{"formula": "Ru2Pt2NiAl5", "sg": "P4/mmm", "xc": "DFT (PBEsol)", "G_Hill [GPa]": 85.43, "polycrystalline Young's modulus (Hill) [GPa]": 224.6, "elastic stiffness constant C11 [GPa]": 267.6, "elastic stiffness constant C12 [GPa]": 162.7, "elastic stiffness constant C13 [GPa]": 162.8, "elastic stiffness constant C33 [GPa]": 309.3}
{"formula": "Sc6Ru5Co", "sg": "Immm", "xc": "MACE-MPA-0 (machine-learned potential)", "G_Hill [GPa]": 59.54, "polycrystalline Young's modulus (Hill) [GPa]": 156.3, "Voigt-Reuss-Hill Poisson ratio ν_VRH": 0.313, "v_L (polycrystal) [km/s]": 5.572, "speed of sound (shear waves, polycrystal) [km/s]": 2.907, "elastic Debye temperature θ_D [K]": 381.3}